Computed values

Task: estimate the DFT-HSE06 result for the neutral O vacancy (V(O)) (next to 1 Ta) in tetragonal Ba₂TaO₄ (barium tantalum oxide) (space group No. 139) (35-atom supercell, referenced to the pure elements) (remark: doubtful: it includes the strain energy of another functional's geometry).
Answer: defect formation enthalpy ΔHf 6.33 eV